According to r²SCAN+D3(BJ), GeBiTe2Se (No. 5) (+1% (001) biaxial strain) has a maximum first-shell bond length around germanium of 2.598 Å and a lattice strain perpendicular to the (001) planes of -0.857 %.
At the DFT (r2SCAN) level, La2ZrScGe2 (No. 71) (at 4 GPa) shows a maximum first-shell bond length around germanium of 3.236 Å and a relative change in volume ΔV/V0 of -5.462 %.